Crystal & Space group & Case & Method & Remark & Result \\
\hline
dicesium telluride & No. 62 & - & HSEsol & - & magnetic moment 0.0 Bohr magnetons per atom \\
MoZn7 & Fm-3m & - & r2SCAN with the coupling to phonons & - & Sommerfeld coefficient γ (r2SCAN, SOC-corrected where applicable) 6.55 mJ/(mol K²) \\
YSc2Rh & No. 62 & - & PBEsol & - & rigidity modulus 20 GPa; Young's modulus 55 GPa \\
YCo2Ga3 & No. 63 & - & r2SCAN & - & RMS Fermi velocity vF,rms 2.94 10⁵ m/s; plasma energy along the a direction 2.63 eV; ħω_p,b 2.83 eV; Drude plasma frequency for E ∥ c 2.74 eV \\
Bi2ScSe4Cl & No. 12 & - & Boltzmann equation in r2SCAN+rVV10 & - & relative coherence contribution to the lattice thermal conductivity at 300 K (BTE, r2SCAN) 13.67 %; ratio of κL in the most conductive direction to that in the least conductive at 300 K (Boltzmann transport, r²SCAN) 2.96; lattice thermal conductivity along the least conductive direction at 300 K (BTE, r2SCAN) 0.55 W/m·K; mean phonon Γ/ω at 300 K (r2SCAN BTE) 3.83 %; average κL at 300 K (BTE, r2SCAN) 1.02 W/m·K \\
YGe3 & No. 63 & wavelength: 633, thickness: 10 & PBEsol & - & b* color value (+ yellow, − blue) 6; CIELAB chroma 6; solar absorptance αs (flat surface) 33 %; T_vis (daylight, 10 nm thick film) 22 %; hyperbolic bandwidth 0.00 eV; reflectance difference between polarizations at 633 nm 22 points \\
Ba3Al2Ge3 & No. 189 & - & r2SCAN & - & magnetic moment 0.0 Bohr magnetons per atom \\
Ba4SnSb & No. 141 & - & r2SCAN+rVV10 & - & rigidity modulus 10 GPa; Young's modulus 27 GPa \\
ZnHfN2 & No. 156 & - & r2SCAN & - & atomic volume 12 Å^3/atom \\
CaCuV2O7 & No. 13 & - & r2SCAN+U & - & crystallographic density Dx 3.48 g/cm3; decomposition energy (negative if stable) 4 meV atom⁻¹ \\
TaNb5C4 & C2/m & - & r2SCAN & - & rigidity modulus 140 GPa; Young's modulus 353 GPa \\
Ti4C3Bi & No. 166 & - & r2SCAN & - & formation energy -0.8 eV atom⁻¹ \\
PbGa2Te2Se2(0 1 1) surface & No. 66 & - & r2SCAN+rVV10 & - & ionization potential 6.0 eV \\
CoGa2S4 & I-4 & temperature: 300 & Boltzmann equation in the hybrid HSE06 & without scattering by spins & average κL at 300 K (HSE06, BTE) 17.55 W/m·K; lattice contribution to the thermal conductivity at 300 K, minimized over direction (Boltzmann equation, HSE06 hybrid functional) 15.71 W/m·K; ratio of κL along the most conductive direction to that along the least conductive at 300 K (Boltzmann transport, HSE06) 1.35 \\
NaBiGeTe3 & P3m1 & - & r2SCAN+rVV10 & - & rigidity modulus 22 GPa; Young's modulus 55 GPa \\
Cu2B2SeS3 & C2 & - & time-dependent r2SCAN & - & main peak position of the TDDFT energy-loss function 21.9 eV \\